Calculated properties

formula & space group & case & theory & remark & result \\
\hline
orthorhombic NdBr$_{3}$ & Cmcm, orthorhombic & - & HSE03 & - & net magnetic moment 0.75 μB per atom \\
ZrTi6N7 & I4/mmm & Cl substituting for N (site 1 of 4), 14.3% Cl & DFT (PBEsol) & - & density of states within about 0.4 eV of the Fermi level 0.452 states/eV per atom \\
trigonal YIrZn & P31m, trigonal & neutral antisite Y on the Ir sublattice (next to 3 Y and 6 Zn), 27-atom supercell, referenced to the pure elements & r2SCAN meta-GGA & - & formation energy 3.32 eV \\
monoclinic In$_{7}$GaSe$_{5}$S$_{3}$ & Pm, monoclinic & - & r2SCAN+rVV10 & - & mean electron effective mass 0.15 electron masses \\
Ta3NbC2N2 & P3m1 & neutral N vacancy (next to 1 Nb and 3 Ta), 32-atom cell & r2SCAN meta-GGA & - & mean outward shift of the defect site's first shell of neighbours -0.061 Å; largest shift of a host atom 0.310 Å \\
tetragonal VFeGa (110) & I4mm, tetragonal & 6.0 Å thick film & r2SCAN meta-GGA & - & mean distance to the nearest neighbour 2.365 Å; distance between the film's outermost nuclei 4.572 Å; shortest distance between two atoms 2.265 Å \\
orthorhombic GaAlNAs (100) & Pmn2$_{1}$, orthorhombic & 5.2 Å thick film & HSE06 hybrid DFT & doubtful: it includes the strain energy of another functional's geometry & surface energy 0.85 J/m² \\
Rb2ScAgF6 & Fm-3m & neutral Ag-on-Rb antisite, 30-atom cell & HSE06 hybrid DFT & doubtful: the cell's symmetry or starting geometry may have kept it from a lower structure & calculated widest gap near the Fermi level 3.453 eV; calculated gap between filled and empty levels 3.453 eV \\